First-principles data

When CuAu-ordered copper gallium diselenide is calculated with r²SCAN, the theoretical largest energy gap near the Fermi level is 0.229 eV and the theoretical highest occupied to lowest unoccupied eigenvalue gap is 0.229 eV. Experimentally, CuGaSe2 (chalcopyrite, I-42d) has a band gap of 1.63 eV (298 K, one of two listed values).

When a substitutional lanthanum impurity at the mercury site in cubic perovskite HgCsF$_3$ [Pm$\bar{3}$m] (1/7 substitution) is calculated with PBE, the theoretical largest energy gap near the Fermi level is 0.966 eV and the theoretical highest occupied to lowest unoccupied eigenvalue gap is 0.000 eV.

When a neutral magnesium-site vacancy (site 6 of 6) in Mg$_2$SSe [Cm] (periodic cell with 36 atoms) is calculated with MS2, the theoretical largest energy gap near the Fermi level is 1.868 eV and the theoretical highest occupied to lowest unoccupied eigenvalue gap is 1.868 eV.

When a neutral Ag interstitial in rock-salt AgCl [Fm-3m] (32-atom cell) is calculated with PBEsol, the theoretical largest energy gap near the Fermi level is 0.434 eV and the theoretical highest occupied to lowest unoccupied eigenvalue gap is 0.000 eV. Experimentally, undoped AgCl (Fm-3m) has a band gap of 3.2 eV (indirect).